Simulation summary

We ran r2SCAN on the (110) surface plane of Co-Ir compound CoIr3 in I4/mmm and found that its surface energy is 2.84 J/m2.
We ran r²SCAN+rVV10 on Ag2CdSiTe3S in Cm and found that its shear modulus is 14 GPa and its Young's modulus is 39 GPa.
We ran r²SCAN+rVV10 on MgCdZn2Te4 in I-42m and found that its net magnetic moment is 0.00 μB/atom.
We ran r2SCAN on the platinum bismuth antimonide Pt2Bi3Sb in P2_1 and found that its shear modulus is 40 GPa and its Young's modulus is 107 GPa.
We ran r²SCAN+rVV10 on Ruddlesden-Popper Ba2ZrO4 in I4/mmm and found that its shear modulus is 60 GPa and its Young's modulus is 156 GPa.
We ran r2SCAN on the nickel gallium aluminum oxide NiGa14AlO24 in P1 and found that its bulk modulus is 182 GPa.
We ran the study of a defect (r²SCAN, against HSE06's band edges) on interstitial Li in TaNbO5 in Pnma and found that its defect's formation energy in mid-gap, under the growth that favours it is -1.02 eV and its interstitial's formation energy in mid-gap, from its element is -3.46 eV.
We ran r²SCAN+rVV10, averaged at 300 K on RbLaW2O8 in C2/m and found that its mean hole mass is 5.30 mₑ.
When Lu6Ge4O17 in P2/c is calculated with HSE06, the computed least direct gap is 5.38 eV, the computed band gap with spin-orbit coupling is 5.36 eV, the density is 7.24 g/cm³ and the energy above competing phases is -8 meV/atom.
When Zn4O3S in I-42m is calculated with r2SCAN, the computed least direct gap is 1.31 eV.
When the (001) surface of La3AgSn3 in C2/m is calculated with r2SCAN, the surface energy is 0.81 J/m2.
When NaGe2N3 in Cmc2_1 is calculated with the study of doping limits (r²SCAN, against HSE06's band edges), the n-type doping limit below the conduction-band bottom is -0.29 eV, the p-type doping limit above the valence-band top is 0.92 eV and the lower doping limit is -0.29 eV.
When Be15HgGe16P32 in P-4 is calculated with HSE06, the density is 3.65 g/cm³ and the energy above competing phases is 10 meV/atom.
We ran r2SCAN on the Ni-Ga compound Ni3Ga7 in Im-3m and found that its shear modulus is 64 GPa and its Young's modulus is 163 GPa.
When the zinc beryllium sulfide ZnBe2S3 in Cmc2_1 is calculated with DD-r²SCANH with spin-orbit coupling, the excess of the least direct gap over the band gap by DD-r2SCANH is 0.13 eV.
We ran DD-r²SCANH with spin-orbit coupling on ZrRhAs in F-43m and found that its computed band gap is 1.68 eV.